First-principles data

(010) slab in vacuum with 7 cation layers cleaved from bulk θ-Al2O3 (space group C2/m), Miller indices referred to a 11.8 × 2.9 × 5.6 Å cell, clean surface by one-shot HSE06 on r2SCAN+rVV10 orbitals and geometries (remark: not checked against measurements; the k-mesh can miss a band edge) → E_vac − E_CBM averaged over both faces 3.47 eV
a free-standing (110) film of 6 cation layers cut from rutile (P42/mnm) TiO2, 2×1 cell, bare, doped with 1 Al for Ti and 1 interstitial H per 38 Å² cell, dopants in the second cation layer by one-shot HSE06 on r2SCAN+rVV10 orbitals and geometries (remark: not checked against measurements; one-shot gaps come out too wide in this compound; the k-mesh can miss a band edge) → electron affinity of the surface near the dopants 4.45 eV, electron affinity of the far surface 4.37 eV, theoretical E_g (counting any surface states) 3.95 eV
a free-standing (001) film of 6 cation layers cut from α-PbO2-type (Pbcn) GeO2, indexed on a 4.3 × 5.3 × 4.8 Å cell, 2×1 cell, with 5 H2O taken up on each face per 46 Å² cell by r2SCAN+rVV10 (remark: not checked against measurements; some molecules are loosely bound and turn easily; sensitive to the arrangement of H; the k-mesh can miss a band edge) → electron affinity E_vac − E_C (bulk E_C, avg. of both faces) 4.55 eV
freestanding (011)-oriented Hf0.5Zr0.5O2 thin film 8 cation layers thick, cut from the ferroelectric orthorhombic Pca2_1 phase, 1×2 slab, polar along c, layer-by-layer Hf/Zr ordering, each 75 Å² cell carrying 1 added OH⁻ on its positive face and as many H⁺ on its negative face by r2SCAN+rVV10 (remark: not checked against measurements; sensitive to the arrangement of H; the k-mesh can miss a band edge) → depth of the bulk conduction band minimum below the vacuum level of the negative polar face 2.11 eV
unsupported (111) thin film of brookite-phase TiO2 with 6 cation layers, Miller indices referred to a 9.2 × 5.4 × 5.1 Å cell, clean surface by r2SCAN+rVV10 (remark: not checked against measurements; the k-mesh can miss a band edge) → electron affinity E_vac − E_C (bulk E_C, avg. of both faces) 4.88 eV
a free-standing (011) film of 8 cation layers cut from polar orthorhombic (Pca21) HfO2, polar axis c, with 1 × (3 O replaced by 2 N) on each face per 37 Å² cell by one-shot HSE06 on r2SCAN+rVV10 orbitals and geometries (remark: not checked against measurements; the k-mesh can miss a band edge) → E_vac − E_CBM(bulk) at the positive polar face 0.98 eV, depth of the bulk conduction band minimum below the vacuum level of the negative polar face 1.67 eV
substrate-free ZrO2 film 5 cation layers thick, cut parallel to the (-111) plane of the monoclinic P21/c crystal, double-sided H2O adsorption, 6 per side per 44 Å² cell by r2SCAN+rVV10 (remark: not checked against measurements; some molecules are loosely bound and turn easily; sensitive to the arrangement of H; the k-mesh can miss a band edge) → electron affinity E_vac − E_C (bulk E_C, avg. of both faces) 1.48 eV
unsupported thin film of zincblende ZnO (F-43m) cut parallel to (110), 10 cation layers thick, planes indexed in a 4.5 × 4.5 × 4.5 Å lattice, (2×2) surface mesh, loading of 3 H2O/58 Å² on each face by one-shot HSE06 on r2SCAN+rVV10 orbitals and geometries (remark: not checked against measurements; sensitive to the arrangement of H; the k-mesh can miss a band edge) → electron affinity E_vac − E_C (bulk E_C, avg. of both faces) 3.40 eV